DFT results

formula & space group & method & result \\
\hline
Ba1 N1 Nb3 O7(40-1) surface & Cm, #8 & r2SCAN & surface energy γ 0.7 J m⁻² \\
Hg1 S2 Tb4 & R-3m, #166 & r2SCAN & bulk modulus K 72 GPa \\
H2 Y3 & P6₃/mmc, #194 & r²SCAN+rVV10 & calculated density 4.36 g/cm³; E_compound − E_competing phases 19 meV atom⁻¹; cohesion energy 4.02 eV/atom; density of states at the Fermi level 0.53 per eV per atom \\
Hf1 O12 Rb2 W3 & R-3m, #166 & a fit to the RPA's screening (on r²SCAN's bands) & reciprocal screening length 1.27 Å⁻¹ \\